Simulation summary

At the DFT-r2SCAN level, the (110) surface of Zn3Ta2O8 [C2/c] shows a surface energy γ of 0.74 J m-2.
According to DFT-r2SCAN, the (110) surface of PbAl2O4 [Ama2] has a surface energy γ of 1.27 J m-2.
According to DFT-r2SCAN, the (011) facet of Sr2Zn3O5 [#71] (remark: may be polar) has a surface energy γ of 1.46 J m-2.
At the DFT-r2SCAN level, the (010) facet of ZnB6N6 [#25] shows a surface energy γ of 0.05 J m-2.
At the r²SCAN+rVV10 level, the (001) surface of MgNi4Th6N11 [Immm] (remark: perhaps lowered by a distortion) shows a surface energy γ of 1.57 J m-2.
At the r²SCAN+rVV10 level, the (01-12) surface of GaF3 [R-3c] shows a surface energy γ of 0.99 J m-2.
At the DFT-r2SCAN level, the (0001) facet of Si33C31 [#156] shows a surface energy γ of 0.39 J m-2.
At the DFT-r2SCAN level, the (20-21) facet of Sc2SnO [#152] shows a surface energy γ of 1.14 J m-2.